Computed values

1. Co [#194], vacancy-trapped helium, FM, He coordinated by 12 Co: RPBE Bader charge on He -0.11 e, volume of the He atom's Bader basin 5.1 Å³, He magnetic moment 0.01 Bohr magnetons, change in total magnetic moment relative to the perfect crystal -1.3 Bohr magnetons
2. amorphous phase of Sc2O3, one He atom, lowest-energy interstitial site of one cell, centre 2.48 Å from the nearest pristine host atom, shortest contact with the host He···Sc 2.49 Å, static configuration: r2SCAN+rVV10 (remark: a learned potential made the glass) He Bader charge -0.04 e, maximum displacement magnitude among the glass matrix atoms 0.04 Å, glass deformation energy E_def 0.01 eV
3. CoAl [#221], point defect He_i, ground-state configuration, He adjacent to 2 Co: r²SCAN (remark: run without spin, though r2SCAN would give the crystal moments) Bader charge on He -0.22 e, volume of the He atom's Bader basin 3.6 Å³
4. amorphous Na2Si2O5, one He atom, at one cell's bottleneck, in a ring of 2 Na, 4 Si and 6 O atoms, centred 1.56 Å from the nearest atom of the undisturbed glass, closest contact He to Na 2.22 Å, at the transition state: r2SCAN+rVV10 (remark: a learned potential made the glass; bonds of the glass change) He Bader charge -0.03 e, maximum displacement magnitude among the glass matrix atoms 0.74 Å, glass deformation energy E_def 0.31 eV
5. IrAl [#221], helium trapped by the iridium vacancy, He with 8 Al and 6 Ir neighbors: r²SCAN (remark: the real crystal is probably full of vacancies, unlike this ideal one) Bader charge on He -0.14 e, volume of the He atom's Bader basin 5.1 Å³
6. TiC [#225], point defect He_i, lowest-energy site, He kicks out C and occupies its site, He coordinated by 6 Ti and 4 C, host C displaced off-lattice: r²SCAN Bader charge on He -0.11 e, volume of the He atom's Bader basin 5.2 Å³